First-principles data

DFT-HSE06 gives Fe at an interstitial site in CuAu-ordered GaAlAs<sub>2</sub> [P-4m2] (alloy with an ordered atomic arrangement) (remark: a lower state may be missing; less sure for a partly filled d or f shell; this method missed its lab check) a (+/0) CTL above the VBM of 1.64 eV and a (+/0) CTL below the CBM of 0.20 eV.
PBEsol on rescaled r²SCAN geometries (VASP) predicts that As on B's site at the coherent twin boundary on (111) in BAs [F-43m] (a rotation twin, charge 0) (remark: not checked against measurements) has a segregation energy at the site closest to the fault plane (negative = bound) of 0.051 eV and a ΔE<sub>seg</sub> (most favorable site near the fault, negative = segregation favored) of -0.242 eV.
r²SCAN+rVV10 gives the band of the rock of NH2 bonded to Si (the 3rd highest in wavenumber of 3 such; one mode per cell) at the reacting site after the step N-H* + Hf(NEtMe)4 → N-Hf(NEtMe)3* + HNEtMe on β-Si<sub>3</sub>N<sub>4</sub>(0001) surface terminated with 6.0 NH<sub>2</sub> and 6.0 NH per nm² (1.5 nm² supercell) (remark: the product may have lower forms) a fraction of the band's vibrational character from the assigned motion of 67 %.
r²SCAN+rVV10 predicts that monoclinic (P21/c) Hf0.5Zr0.5O2 with Pr on 18.8% of the cation sites and compensating vacancies on 4.69% of the O sites (stress-free, one quasi-random Hf13Zr13Pr6O61 cell) (remark: not checked against measurements; the polar phase is strongly distorted; the monoclinic phase is strongly distorted) has an energy relative to the polar orthorhombic Pca2_1 phase of 43.1 meV per formula unit.